Ti2HfCN2 in P3m1 by PET-MAD-S 1.6 (machine-learned potential) → ΔHf -1.70 eV/atom
tetragonal BaO2 in I4/mmm, F substituting for O, 25% F by PBEsol → net spin magnetic moment per cell 0.999 Bohr magnetons, largest atomic spin magnetic moment 0.717 Bohr magnetons
Cd4SSe3 in Cm, Bi substituting for Se (site 1 of 3), 1 in 12 by vdW-DF-cx (remark: doubtful: the moment doesn't fit the electron count, so bands are partly filled on this k-mesh) → net spin magnetic moment per cell 0.556 Bohr magnetons, largest atomic spin magnetic moment 0.260 Bohr magnetons
YSc4N5(1 0 0) surface in C2/m, t_film = 9.3 Å by PBEsol → ionization potential 3.81 eV
Cd4HgTe5(11-20) surface in R3m, t_film = 6.9 Å by PBEsol → surface energy per unit area 0.27 J/m²
AgIn(11-20) surface in P3m1, t_film = 6.5 Å by optB88-vdW → DOS near EF (about ±0.2 eV) 0.376 states/eV per atom
Pd2GeSi in Pmn21, (100) surface, 6.9 Å film by rev-vdW-DF2 → calculated bandgap 0.00 eV
TiWGe in P-62m by PET-OMat-S (machine-learned potential) → average volume per atom 15.9 Å³/atom
TiIrSi2 in P21/m, (010) surface, 4.0 Å film by r2SCAN → E_vac − EF 4.92 eV
B1 AlN(0 0 1) surface, t_film = 8.1 Å by rSCAN → ionization potential 5.03 eV [lab value: AlN (P63mc): ionisation energy 9.5 eV (air-exposed epitaxial film, unchanged after sputter and anneal, synchrotron ARUPS)]
CaCrF4 in I4/mcm by r2SCAN → lattice constant a 5.427 Å, c lattice constant 10.60 Å [lab value: a = 5.45, c = 10.62 Å (KBrF4 type)]
L10 FePt(1 1 0) surface, t_film = 7.6 Å by PBEsol → largest atomic spin magnetic moment 3.080 Bohr magnetons